DFT (PBE) run on Al3InP2Sb2 (space group Cm) finished: electron effective mass = 0.26 m_e